Computed values

| Compound | System | Method | Bader net atomic charge on the reacting Ti atom, transition state [e] | Bader net atomic charge on the reacting H atom, transition state [e] |
|---|---|---|---|---|
| OH-terminated anatase TiO2(001) with 4.7 terminal OH groups per nm² | reaction OH* + tBuOH → OtBu* + H2O (surface group's replacement), surface supercell of 1.28 nm² | r²SCAN+rVV10 | 2.33 | 0.64 |